Computed values

Task: estimate the r2SCAN meta-GGA result for interstitial H near the orthorhombic Hf$_{0.5}$Zr$_{0.5}$O$_2$(100)/amorphous SiO$_2$ interface (2.7 Å inside a-SiO$_2$ from interface 2, coordinated by 1 O (q = +1) or by 1 Si and 1 Zr (q = -1)) (remark: one site in one model; a metastable level in HSE06; its depth differs with its charge; the same calculation in HSE06 missed its lab check).
Answer: transition level above valence band of orthorhombic Hf0.5Zr0.5O2 (0/-1) 1.55 eV